Calculated properties

Within HSE06, a (10$\bar{1}$1)-oriented surface of A-type Y$_{2}$O$_{3}$ in P$\bar{3}$m1 (11.1 Å slab) is found to have a mean distance to the nearest neighbour of 2.139 Å, a distance between the film's outermost nuclei of 10.35 Å and a shortest distance between two atoms of 2.034 Å.

Within r²SCAN+rVV10, the (001) surface of PbSeO4 in P21/c (3.5 Å film) is found to have an ionization potential of 7.56 eV.